{"compound": "uncharged aqueous species [NiI2(H2O)4]", "system": "octahedral, S = 1", "method": "B3LYP-D4/C-PCM with no outer waters", "highest harmonic frequency [cm⁻¹]": 3806}